Computed values

crystal  symmetry  system  theory  calculated energy band gap [eV]
ordered Ga0.125Al0.875N  Cmmm  (001) plane strained biaxially by -2%  HSE06  5.1
Zr4Ta4CuAu3  I4mm  -  SOGGA  0.0
Y2Ag2Te  P-6m2  -  HSE06  0.0
In3Al5P6As2  R3m  -  r2SCAN  1.1
La3CAs  Pm-3m  on the lattice of La3CSb  r²SCAN+D3(BJ)  0.0
InAlPAs  R3m  -  WC  1.1
TaRhAl  Imma  -  PBEsol  0.0
CsLiHfF6  P312  -  MS2  7.6
PbN3Cl  P21/m  ε_[001] = +0.8%, uniaxial  LAK  3.4
Sc5YN6  P2/m  -  r²SCAN0  1.8
SrCaSn3O8  Cm  -  mBEEF  3.1
BaCd3Te4  P4/mmm  lattice parameters set to BaCa3Te4 values  LDA  0.0